Calculated properties

optB88-vdW//rev-vdW-DF2 gives loss of one Cl atom from adsorbed SiClN(CH3)2 to the surface, forming SiN(CH3)2* and Cl*, on Si-terminated CoSi2(111) (remark: not checked against measurements) an energy change of the surface reaction, each species adsorbed on its own of 0.45 eV.
RPBE//rev-vdW-DF2 predicts that the elementary step CH3CCCCH* + * → CH2CCCCH* + H* on Mo(110) (remark: not checked against measurements) has an energy change of the surface reaction, each species adsorbed on its own of 0.15 eV.
rev-vdW-DF2//r²SCAN+rVV10 gives the reaction O-H* + Mo(C6H6)2 → O-Mo(C6H6)(C6H6·H)* at a full inhibitor layer of bis(dimethylamino)dimethylsilane (bound by SiMe2(NMe2)2 + H* → SiC4H12N* + C2H7N; 2.1 per nm²), less one molecule per cell, on amorphous SiO2 with 4.1 OH/nm² (in-plane cell area 1.45 nm²) (remark: not checked against measurements; a structure isn't fully relaxed; one patch of a glass that a learned potential made; the reference layer relaxed to a lower form; the slab has a lower form) a reaction energy with the products still adsorbed, referenced to the separated reactants of -0.28 eV.
RPBE//r²SCAN+rVV10 predicts that the reaction N-TaCl4* + NH3 → N-TaCl3(NH2)* + HCl (co-reactant's ligand exchange; following N-H* + TaCl5 → N-TaCl4* + HCl; the grafted Ta is bonded to one N of the surface; one surface proton has also moved) on β-Si3N4(0001) terminated with 6.0 NH2 and 6.0 NH groups per nm² (in-plane supercell area 1.50 nm²) (remark: not checked against measurements; other bonds change too) has an E_rxn (separated products vs. separated reactants) of 0.89 eV, a pre-desorption reaction energy, from separated reactants to adsorbed products of 0.59 eV and a ΔE_des of the gaseous product of 0.29 eV.
rev-vdW-DF2//r²SCAN+rVV10 predicts that the reaction Ru(EtCp)2 → Ru(EtCp)* + EtCp* (Ru(EtCp)2 = bis(ethylcyclopentadienyl)ruthenium) on amorphous InGaZnO4 with 6.9 OH/nm² (in-plane cell area 1.16 nm²) (remark: not checked against measurements; one patch of a glass that a learned potential made; the slab has a lower form) has a reaction energy with the products still adsorbed, referenced to the separated reactants of 0.87 eV.
r²SCAN+rVV10//rev-vdW-DF2 gives loss of one Cl atom from adsorbed MoCl3 to the surface, forming MoCl2* and Cl*, on Si-terminated Mo5Si3(110) (remark: this method puts whole depositions too far uphill) an energy change of the surface reaction, each species adsorbed on its own of -0.28 eV.
HSE06-D3(BJ)//r²SCAN+rVV10 gives the reaction O-[C6H11]* + MoCl5 → O-MoCl4* + [C6H11]Cl at a full inhibitor layer of 3-hexyne (bound by hexyne + H* → C6H11*; 2.7 per nm²) on amorphous TiO2 with 4.1 OH/nm² (in-plane cell area 1.46 nm²) (remark: not checked against measurements; one patch of a glass that a learned potential made; the separated products may be too high) a reaction energy including product desorption, relative to the separated reactants of -0.99 eV.
r²SCAN+rVV10//rev-vdW-DF2 gives the elementary step HI(ads) + O(ads) → OH(ads) + I(ads) on W(110) (remark: not checked against measurements) an energy change of the surface reaction, each species adsorbed on its own of -1.25 eV.